First-principles data

Formula & Symmetry & System & Theory & Shortest Ba···Ba pair distance d$_{min}$ [Å] \\
\hline
tetragonal BaSr$_5$TiO$_8$ & P4/mmm & middle impurity pair & DFT-HSE06 & 5.054 \\
triclinic Rb$_{13}$Ba$_2$Au$_5$Br$_{10}$ & P1 & closely spaced impurity pair & DFT-r2SCAN & 4.779 \\